Calculated properties

r2SCAN+rVV10 predicts that ZrCp(NMe2)3 adsorbed on Ge(100)-(2×1), with one H on each dimer atom (coverage 0.78 per nm², reacted: ZrC11H24N3 (with H from the surface, on Ge)) (remark: not checked against measurements; other products may be lower) has a reactive adsorption energy from the gas (negative if exothermic) of -1.01 eV.
r2SCAN molecular dynamics gives the recoil ejection of O from the surface of bare amorphous InGaZnO4 (kick along the outward normal to the O atom, which has 2 O-Ga bonds to the surface and lies 0.38 Å below the highest atom, 1.16 nm² cell at 0 K, one trajectory after a recoil of 7.416 eV) (remark: a learned potential made the glass) a force pulling the O back (at 5.94 fs) of 5.24 eV/Å, a force pulling the O back (at 13.4 fs) of 4.97 eV/Å, a force pulling the O back (at 23.64 fs) of 1.34 eV/Å, a force pulling the O back (at 33.7 fs) of 0.87 eV/Å, a force pulling the O back (at 49.91 fs) of 0.43 eV/Å and a force pulling the O back (at 65.3 fs) of 0.18 eV/Å.
r2SCAN+rVV10 predicts that a wurtzite Al$_{0.67}$Sc$_{0.33}$N(0001) film sandwiched between two Pt(111) electrodes under short-circuit boundary conditions (8 cation planes thick, ordered alloy with zigzag chains of the rarer cation, fcc Pt strained to fit the film, abrupt single-domain model, with Hf in place of all the outermost cations at its top interface, polarized toward the top interface, at the interface that the polarization points away from) (remark: not checked against measurements) has a distance from the film's outermost cations to the electrode's first plane of 2.56 Å, a buckling of the electrode's first plane of 0.41 Å, a Bader charge of the nearer half of the electrode of 0.51 e/nm², a mean Bader charge of the film's outermost N of -1.84 e and a greatest height of the film's N beyond its outermost cations of 0.48 Å.
r²SCAN gives a single F atom inserted into amorphous Ti$_{47}$N$_{33}$O$_{20}$ (saddle point that sets the percolation threshold energy in one cell, nearby Ti at 1.93, 1.98 and 2.41 Å, not ZPE-corrected) (remark: not checked against measurements; a site's energy may be too low, if the glass itself settled; a most stable site has a host atom moved to another place, and a lower one may have been missed; for H in metallic glasses such barriers are mostly above the measured ones; a learned potential made the glass) an activation energy of diffusion of 2.43 eV.
r2SCAN with HSE06 band edges predicts that the Si$_\text{i}$ defect in ferroelectric orthorhombic ZrO$_{2}$ (remark: a lower state may be missing; the host's gap may be too narrow; the guest may have taken a host atom's site) has a transition level above valence band (0/-4) of 4.80 eV and a transition level below conduction band (0/-4) of 0.70 eV.
r²SCAN predicts that an unsaturated bond on a Si atom bonded to three other Si atoms, close to the interface of Al$_{2}$O$_{3}$ on Si(001) (0.9 Å into the Si from interface 1, the upper (001) face of Si against Al2O3, total charge -1, reaction: Si-H → H in one of that atom's back bonds) (remark: one path at one site in one model; more than one step, with one saddle converged; the same calculation in HSE06 missed its lab check) has an energy of the transition state relative to the neutral passivated site alone and an electron at the conduction edge of Si of 1.89 eV.
optB88-vdW//rev-vdW-DF2 gives HCOOH* dissociation into HCOO* + H* on the Ru(10$\bar{1}$5) surface at an acac coverage of 1.8 nm⁻² (1.69 nm² cell, acac: acetylacetonate) (remark: the same calculation in rev-vdW-DF2 missed its lab check on clean surfaces' barriers; the barrier may be far too high, as the path may not begin at the reactant's lowest pose; any barrier to entering the layer is left out) an energy of the transition state relative to the gas-phase reactant of -1.03 eV.
HSE predicts that the Ti$_\text{Mg}$–V$_\text{Mg}$ pair in periclase (MgO) (charge -2, spin 1, about C2v symmetry, nucleus: O with 6 Mg at 2.09 to 2.11 Å, 4.65 Å from the atom with the most spin, mean of 4 alike) has a principal ¹⁷O hyperfine value (smallest in size) of -0.29 MHz, a principal ¹⁷O hyperfine value (middle in size) of -0.30 MHz, a principal ¹⁷O hyperfine value (largest in size) of -0.69 MHz and a core-polarization part of the isotropic ¹⁷O hyperfine coupling of 0.02 MHz.
RPBE//r2SCAN+rVV10 gives hydroxylated bixbyite Y2O3(111), with 3.1 bridging OH per nm², after adsorbing 2.1 HCl per nm² (1.94 nm² cell) (remark: a rebuilt layer, which a real surface needn't reach) a shift of the vacuum level from the unmodified surface (against the potential deep in the slab) of 0.29 eV.
rev-vdW-DF2 predicts that an ordered monolayer of the carboxylic acid C11H5F17O2 (R-COOH → RCOO* + ½ H2, R = 1H,1H,2H,2H-perfluorodecyl) on pristine (111) facet of Pd (coverage 3.05 molecules nm⁻², 1 per surface cell) (remark: this kind of calculation missed its lab check; r2SCAN+rVV10's magnetism here may be an artefact) has a monolayer thickness (from the uncoated surface's top atom to the molecules', not counting H) of 13.0 Å.
rev-vdW-DF2 gives the reaction Hf(CH3O)(MeCp)2(NH)* → Hf(CH3O)(MeCp)2* + NH* on Hf/N-terminated HfN(100) (remark: this method missed its lab check) an activation barrier from the adsorbed reactant of 1.35 eV.
RPBE on rescaled r2SCAN geometries gives a free-standing 1.52 nm diameter [100] nanowire of ScAl [Pm-3m] (32 atoms per repeat, as Al16Sc16) a density of states at the Fermi level of 0.600 states/(eV atom).
HSE06 ΔSCF predicts that an N atom (bonded to 3 Si at 1.66 to 1.83 Å; 3.4 Å from the defect's centre; 2.5 Å into the amorphous Si3N4 from the interface) at an N vacancy (charge +1; 3.2 Å into the amorphous Si3N4 from the interface) in a stack of Si$_{3}$N$_{4}$/Si(001) interface (remark: atoms' shifts narrowly missed their lab check; one small model of the interface) has a core-level N 1s binding-energy shift (relative to the same atom without the defect) of 1.02 eV.
r2SCAN+rVV10 gives the added Ni atom (originally bonded to 3 Ni) carrying 2 Cl and 1 py (py = pyridine) on Ni(111) + adatom (1.30 nm² slab cell) (remark: a state may be metastable) a Bader charge of the Ni atom of 0.72 e, a total Bader charge of the ligands of -1.75 e, an outward displacement of the Ni atom of 0.33 Å, a length of the Ni atom's shortest bond to the surface of 2.40 Å and a number of the Ni atom's remaining bonds to the surface of 2.
r²SCAN gives the Re$_\text{Mo}$ defect in MoSi$_{2}$ [I4/mmm] (remark: not checked against measurements; may not be converged with the cell's size) a solution energy (against bulk Re and bulk Mo) of 0.28 eV.
RPBE + defect scattering theory predicts that off-center Cl on the Pt site in PtSi [Pnma] (remark: not checked against measurements; the crystal distorts easily, so it may depend on the cell; another form may be the real one) has a residual resistivity in the dilute limit (averaged over directions) of 63.1 μΩ cm per at.%.
HSE06 on r2SCAN geometries gives a Ga atom (bonded to 4 O; 2.89 Å from the defect) at an O vacancy (charge +2; the missing O was bonded to 2 Ga and 1 Zn; nearest metals Zn at 1.5 Å, Ga at 2.1 Å, Ga at 2.9 Å, Zn at 3.1 Å and Ga at 3.3 Å) in amorphous Ga-Zn oxide (Ga:Zn = 1:1) (remark: such values missed their lab check; a learned potential made the glass; includes a lasting rearrangement of the glass) a quadrupole coupling C_Q of ⁷¹Ga of -18.5 MHz.
LAK on r2SCAN geometries gives BAs (F-43m) with Ge on 6.25% of the B sites (2.3×10²¹ cm⁻³) (periodic array of neutral dopants, at the undoped r2SCAN lattice, no spin-orbit coupling) (remark: not checked against measurements) a Fermi level above the conduction band edge (undoped host with as many electrons in rigid bands) of 0.436 eV and a density of states at the Fermi level (undoped host with as many electrons in rigid bands) of 9.3e+21 per eV per cm³.
CCSD(T) with measured sublimation enthalpies gives the reaction 1/4 [CuCl]4(g) + SiH(CH3)3(g) → Cu(s) + SiCl(CH3)3(g) + 1/2 H2(g) a reaction enthalpy at 298 K of -0.82 eV.
HSE gives cobalt substituting for tungsten next to one hydrogen adatom in free-standing monolayer 2H-WSe$_{2}$ (remark: a hybrid suits the metal reservoir poorly; not checked against measurements) a formation energy when neutral (from hcp Co, H2 gas and bcc W) of 3.38 eV.
r2SCAN ΔSCF on r2SCAN+rVV10 geometries predicts that a Cl atom (bonded to Hf of the surface) of reacted SiMe2Cl2 (split into C2H6ClSi (on O) and Cl (on Hf)) on amorphous HfO2 with 6.7 OH per nm² (coverage 0.84 per nm²) (remark: not checked against measurements; one small patch, and a learned potential made the glass; other products may be lower) has a core-level Cl 2p3/2 binding-energy shift (relative to Cl bonded to Si in gaseous SiMe2Cl2) of -3.01 eV, an initial-state part of the Cl 2p3/2 shift (relative to Cl bonded to Si in gaseous SiMe2Cl2) of -1.66 eV and a final-state (screening) part of the Cl 2p3/2 shift (relative to Cl bonded to Si in gaseous SiMe2Cl2) of -1.35 eV.
HSE06 + transition-state theory with a kT/h prefactor gives V_O near the a-HfO$_{2}$/a-SiO$_{2}$ interface (1.4 Å into the amorphous SiO2 from interface 2, total charge +1, reaction: H in the O vacancy → the vacancy + H on a nearby anion) (remark: one path at one site in one model; an end point may not be fully relaxed; may include a change elsewhere in the stack; more than one step, with one saddle converged; not checked against measurements) a log10 of the zero-point-corrected reverse rate per second (at 125 °C) of -13.1 and a log10 of the zero-point-corrected reverse rate per second (at 400 °C) of -2.3.
r2SCAN+rVV10 gives the reaction Se-Se + HBr → Se-Br + H-Se of one molecule with one Se-Se bond in GeSe$_{2}$ (amorphous) (at one typical 2.34 Å bond, attacked Se bonded to 1 Se and 1 Ge, leaving Se bonded to 1 Se and 1 Ge at 102° to the bond) (remark: a learned potential made the glass) a zero-point correction to the energy of the molecule beside the bond before it reacts (relative to the free gas and the empty glass) of 0.03 eV.
PBEsol on r2SCAN geometries predicts that Re on W's site in amorphous WSi2 (mean over sites) (remark: not checked against measurements; a learned potential made the glass; sites were chosen for an easy hop of the host's atom) has a binding energy to a neighbouring W vacancy (positive if they attract) of 0.17 eV, a barrier to hop into a neighbouring W vacancy of 2.41 eV and an activation energy of the vacancy hop relative to W's own (barrier difference less binding) of -0.11 eV.
HSE06 on r2SCAN geometries predicts that an O atom (bonded to 2 Ga and 1 Zn at 1.84 to 2.07 Å) (the lower in coupling of 2 such) in amorphous Ga-Zn mixed oxide with a molar Ga-to-Zn ratio of 2:1 (defect-free, melt-quenched sample 5) (remark: such values missed their lab check; a learned potential made the glass; the sign means little, as η is near 1) has a quadrupole coupling C_Q of ¹⁷O of 4.50 MHz.
LAK on r2SCAN geometries predicts that an In atom (bonded to 5 O; 3.40 Å from the defect) at an O vacancy holding one H (charge +1; as H on metal; the missing O was bonded to 3 In and 1 Zn; nearest metals In at 2.1 Å, In at 2.2 Å, In at 2.5 Å, Zn at 2.7 Å and In at 3.6 Å) in amorphous In-Zn mixed oxide with a molar In-to-Zn ratio of 2:1 (remark: such values missed their lab check, which had only other elements; a learned potential made the glass; includes a lasting rearrangement of the glass) has a quadrupole coupling C_Q of ¹¹⁵In of 197 MHz.
DD-r2SCAN predicts that the Ta$_\text{i}$ defect in α-Al$_{2}$O$_{3}$ [R$\bar{3}$c] (lowest-energy configuration for each charge state) (remark: not checked against measurements) has a relaxation volume (charge +3, Fermi level at the valence band top) of 25.1 Å³, a relaxation volume (charge +3, Fermi level at the conduction band bottom) of 49.3 Å³, a slope of the formation energy with tensile biaxial strain in the (001) plane (charge +3, Fermi level at the valence band top) of -324 meV/% and a slope of the formation energy with tensile strain under uniaxial stress along [100] (charge +3, Fermi level at the valence band top) of -114 meV/%.
r2SCAN with a full core hole predicts that the O atom (of those within 4 Å) whose 1s level changes most at an O vacancy (charge +2) in amorphous Ga-Zn mixed oxide with a molar Ga-to-Zn ratio of 1:5 (remark: such values missed their lab check; a learned potential made the glass; some sites include a lasting rearrangement of the glass) has a shift of the centroid of the O K-edge absorption (relative to the same atom without the defect, mean over 29 sites) of 0.03 eV, a shift of the centroid of the O K-edge absorption (relative to the same atom without the defect, lowest of 29 sites) of -0.26 eV, a shift of the centroid of the O K-edge absorption (relative to the same atom without the defect, highest of 29 sites) of 0.47 eV, a scatter (1σ) of the shift of the centroid of the O K-edge absorption (over 29 sites) of 0.20 eV, a shift of the centroid of the O K-edge absorption (relative to the same atom without the defect, mean over the 5 sites where it's bonded to 1 Ga and 2 Zn) of 0.13 eV and a shift of the centroid of the O K-edge absorption (relative to the same atom without the defect, mean over the 12 sites where it's bonded to 1 Ga and 3 Zn) of 0.02 eV.
r2SCAN+rVV10 predicts that the reaction Si-CH3 + H2S → Si-SH + CH4 of one molecule with one Si-CH3 bond in porous methylated silica glass (SiCOH) containing two CH3 groups per three Si (modeled by Si$_{27}$C$_{18}$O$_{45}$H$_{54}$) (single representative site, Si-C length 1.84 Å, attacked Si coordination 3 O + 1 C, leaving C coordination 3 H + 1 Si, angles at C of 110, 111 and 111 deg to the bond, intact molecule beside it) (remark: the glass is a bond-switching model) has a Bader charge of the attacked Si of 3.15 e, a Bader charge of the leaving C of -0.76 e, a Bader charge of the molecule's S of 0.01 e and a Bader charge of the transferred H of -0.01 e.
rev-vdW-DF2 predicts that NH$_{3}$ on Rh(111) with 3.0 preadsorbed PF$_{3}$ per nm² (slab cell with a surface area of 1.01 nm²) has a net Bader charge on the adsorbate of 0.22 e, a work function change on adsorption of -0.55 eV and a highest harmonic wavenumber of the adsorbate of 3436 cm-1.
r2SCAN on HSE06 geometries predicts that the Al$_\text{Si}$–P$_\text{Si}$ pair in sinoite (Si$_{2}$N$_{2}$O) (charge +1, spin 1/2, about C1 symmetry, nucleus: P with 1 O at 1.52 Å and 3 N at 1.64 to 1.65 Å, part of the defect, 4.05 Å from the atom with the most spin) has a net spin on the atom (in its Voronoi cell) of 0.000 electrons.
r²SCAN predicts that the C$_\text{O}$ defect in A-type La$_{2}$O$_{3}$ (overall spin moment 1 μB when the defect charge is -1, 0 μB when it is -2) (remark: the host also self-traps holes; such energies were too low in their lab check) has a vertical emission energy if radiative (hole capture at charge -2) of 2.27 eV and a vertical photoionization energy (hole release from charge -1) of 3.62 eV.